DFT results

Sc6GeAs5 [C2/m, #12] | DFT-r2SCAN | orbital-resolved DOS at E_F for Sc 3d (eV⁻¹ per Sc atom): 0.18 | orbital-resolved DOS at E_F for Ge 4s (eV⁻¹ per Ge atom): 0.002 | orbital-resolved DOS at E_F for Ge 4p (eV⁻¹ per Ge atom): 0.66 | orbital-resolved DOS at E_F for As 4s (eV⁻¹ per As atom): 0.002 | orbital-resolved DOS at E_F for As 4p (eV⁻¹ per As atom): 0.18
Ir4Er5Si10 [P4/mbm, #127] | DFT-r2SCAN | orbital-resolved DOS at E_F for Er 5d (eV⁻¹ per Er atom): 0.45 | orbital-resolved DOS at E_F for Ir 5d (eV⁻¹ per Ir atom): 0.32 | orbital-resolved DOS at E_F for Si 3p (eV⁻¹ per Si atom): 0.23
V2CrSe6 [C2/m, #12] | r2SCAN+rVV10 | orbital-resolved DOS at E_F for Cr 3d (eV⁻¹ per Cr atom): 0.32 | orbital-resolved DOS at E_F for V 3d (eV⁻¹ per V atom): 0.82 | orbital-resolved DOS at E_F for Se 4p (eV⁻¹ per Se atom): 0.18
Ga8CoMg2 [P4/mmm, #123] | DFT-r2SCAN | orbital-resolved DOS at E_F for Co 3d (eV⁻¹ per Co atom): 0.72 | orbital-resolved DOS at E_F for Ga 4s (eV⁻¹ per Ga atom): 0.094 | orbital-resolved DOS at E_F for Ga 4p (eV⁻¹ per Ga atom): 0.25
Pd4Ca3Si2 [C2/m, #12] | DFT-r2SCAN | orbital-resolved DOS at E_F for Ca 3d (eV⁻¹ per Ca atom): 0.29 | orbital-resolved DOS at E_F for Pd 4d (eV⁻¹ per Pd atom): 0.22 | orbital-resolved DOS at E_F for Si 3p (eV⁻¹ per Si atom): 0.70
La2Pd3Ga4Si [P-4m2] | DFT-r2SCAN | orbital-resolved DOS at E_F for La 5d (eV⁻¹ per La atom): 0.90 | orbital-resolved DOS at E_F for La 4f (eV⁻¹ per La atom): 0.094 | orbital-resolved DOS at E_F for Pd 4d (eV⁻¹ per Pd atom): 0.23 | orbital-resolved DOS at E_F for Ga 4s (eV⁻¹ per Ga atom): 0.058 | orbital-resolved DOS at E_F for Ga 4p (eV⁻¹ per Ga atom): 0.52 | orbital-resolved DOS at E_F for Si 3p (eV⁻¹ per Si atom): 0.24
RhNiSb6 [C2/m, #12] | r2SCAN+rVV10 | orbital-resolved DOS at E_F for Ni 3d (eV⁻¹ per Ni atom): 0.63 | orbital-resolved DOS at E_F for Rh 4d (eV⁻¹ per Rh atom): 0.38 | orbital-resolved DOS at E_F for Sb 5s (eV⁻¹ per Sb atom): 0.071 | orbital-resolved DOS at E_F for Sb 5p (eV⁻¹ per Sb atom): 0.23
Cu3Rh [Pm-3m, #221] | DFT-r2SCAN | orbital-resolved DOS at E_F for Rh 4d (eV⁻¹ per Rh atom): 1.36 | orbital-resolved DOS at E_F for Cu 3d (eV⁻¹ per Cu atom): 0.31